| Formula | Symmetry | System | Method | Remark | Result | experiment |
|---|---|---|---|---|---|---|
| Mo6Co7 μ phase | - | - | PBEsol | - | DOS within ~0.4 eV of EF 1.173 states/eV per atom; electron spin polarization in an energy window around EF -5.29 %; largest local magnetic moment (spin contribution) 1.022 Bohr magnetons | - |
| FeAg3F7 | Cmmm | +1.8% shear strain between [100] and [001] | r²SCAN | - | DOS within ~0.4 eV of EF 0.359 states/eV per atom; electron spin polarization in an energy window around EF 55.67 %; largest local magnetic moment (spin contribution) 4.246 Bohr magnetons; strain energy per atom 0.190 meV per atom; τ_shear 0.229 GPa | - |
| Mg2Y2Rh4SnSi3 | C2/m | - | vdW-DF2 | - | DOS within ~0.4 eV of EF 0.474 states/eV per atom | - |
| Au2GaTe3 | Cc | - | r²SCAN | - | DOS within ~0.4 eV of EF 0.378 states/eV per atom | - |
| Pd2Cu13 | P-1 | -1.5% biaxial strain in the (001) plane | r²SCAN | - | DOS within ~0.4 eV of EF 0.308 states/eV per atom; strain energy per atom 3.248 meV per atom; average in-plane stress (tensile positive) -2.845 GPa | - |
| Zr4GaB | P4/mcc | at 10 GPa | optPBE-vdW | - | DOS within ~0.4 eV of EF 0.999 states/eV per atom | - |
| Ir2AgRh3Ni2Al8 | Amm2 | - | TM | - | DOS within ~0.4 eV of EF 0.397 states/eV per atom | - |
| W2Ru2Cu3Ni | Fmmm | - | r2SCAN-L | - | DOS within ~0.4 eV of EF 0.746 states/eV per atom | - |
| Sc6Zn5Al | Cmmm | - | PBEsol | - | DOS within ~0.4 eV of EF 0.791 states/eV per atom | - |
| BaSr2FeO5 | Immm | spins alternating (001) planes | r²SCAN | - | DOS within ~0.4 eV of EF 0.275 states/eV per atom; largest local magnetic moment (spin contribution) 2.560 Bohr magnetons; ΔE relative to the FM-initialized calculation 2.73 meV per Fe atom | - |
| Nb5Ge3 | I4/mcm | at 15 GPa | PBEsol | - | DOS within ~0.4 eV of EF 0.422 states/eV per atom | - |
| UPd2Si2 | I4/mmm | - | PBEsol | - | DOS within ~0.4 eV of EF 1.468 states/eV per atom; largest local magnetic moment (spin contribution) 1.919 Bohr magnetons | ordered moment = 2 μB (ThCr2Si2 type, for U) |
| Zr4Si5Ge3 | Cm | - | r²SCAN | - | DOS within ~0.4 eV of EF 0.280 states/eV per atom | - |
| SmS2 | Pbcm | - | r2SCAN+D3(BJ) | - | DOS within ~0.4 eV of EF 0.822 states/eV per atom; electron spin polarization in an energy window around EF 59.05 %; largest local magnetic moment (spin contribution) 4.964 Bohr magnetons | - |
| Fe4Pt6CoNi | P4/mmm | at 2 GPa | r²SCAN | - | DOS within ~0.4 eV of EF 0.728 states/eV per atom; electron spin polarization in an energy window around EF -58.36 %; largest local magnetic moment (spin contribution) 3.266 Bohr magnetons | - |
| Ba5Sr3Ca2Zn2 | I4mm | I4mm order with 47% unlike pairs | rev-vdW-DF2 | - | DOS within ~0.4 eV of EF 1.182 states/eV per atom | - |
| RbRaF6 | P-3 | - | r²SCAN | doubtful: the cells may differ in a second way, such as a distortion that only some of them made, so their differences needn't come from the stated change | DOS within ~0.4 eV of EF 1.067 states/eV per atom | - |
| CuPdAu7 | P312 | - | PBEsol | - | DOS within ~0.4 eV of EF 0.327 states/eV per atom | - |
| In2Pt | I4/mcm | - | OFR2 | - | DOS within ~0.4 eV of EF 0.403 states/eV per atom | - |
| GaAs5 | Cc | at 6 GPa | LDA+SOC | - | DOS within ~0.4 eV of EF 0.338 states/eV per atom | - |
| Pb2CdSnTe4 | F222 | - | HSE06 | - | DOS within ~0.4 eV of EF 0.035 states/eV per atom | - |
| PtSiGe | Imma | - | TM | - | DOS within ~0.4 eV of EF 0.339 states/eV per atom | - |
| Pu2InSi | P4/mmm | - | BEEF-vdW | not the ground state | DOS within ~0.4 eV of EF 2.412 states/eV per atom; largest local magnetic moment (spin contribution) 5.493 Bohr magnetons | - |
| MnRu4Pb3 | I4/mmm | +0.8% biaxial strain in the (001) plane | PBEsol | - | DOS within ~0.4 eV of EF 0.651 states/eV per atom; largest local magnetic moment (spin contribution) 3.491 Bohr magnetons; strain energy per atom 1.741 meV per atom; average in-plane stress (tensile positive) 2.115 GPa | - |
| NbPdSi | Pnma | +2% uniaxial strain along [100], other dimensions held | optB86b-vdW | - | DOS within ~0.4 eV of EF 0.568 states/eV per atom | - |
| Sn2As2Te5 | P3m1 | P3m1 order with 36% unlike pairs | LDA | - | DOS within ~0.4 eV of EF 0.203 states/eV per atom | - |
| ZrTi2SnS8 | C2/m | +1.5% shear strain between [010] and [001] | PBEsol | - | DOS within ~0.4 eV of EF 0.214 states/eV per atom; strain energy per atom 0.264 meV per atom; τ_shear 0.268 GPa | - |
| Pd2AlSn | P21/c | -2.4% uniaxial strain along [001] | r²SCAN | - | DOS within ~0.4 eV of EF 0.258 states/eV per atom; σ_uniaxial (tensile > 0) -2.605 GPa | - |
| CrAu3 | P63/mmc | spins up-down-up-down | r²SCAN | - | DOS within ~0.4 eV of EF 0.455 states/eV per atom; largest local magnetic moment (spin contribution) 3.586 Bohr magnetons; total energy with respect to the solution started from parallel spins 4.498 meV per Cr atom | - |
| ZrWN2 | P-6 | -3% biaxial strain in the (0001) plane | LAK | - | DOS within ~0.4 eV of EF 0.144 states/eV per atom | - |
| Ag2Co8Ni | C2/m | on the lattice of Rh2Co8Ni | r²SCAN | - | DOS within ~0.4 eV of EF 0.732 states/eV per atom; electron spin polarization in an energy window around EF -66.22 %; largest local magnetic moment (spin contribution) 1.994 Bohr magnetons | - |
| AgMnTiS4 | Imma | +1.5% biaxial strain in the (001) plane | PBEsol | - | DOS within ~0.4 eV of EF 0.492 states/eV per atom; largest local magnetic moment (spin contribution) 3.044 Bohr magnetons; strain energy per atom 1.941 meV per atom; average in-plane stress (tensile positive) 1.132 GPa | - |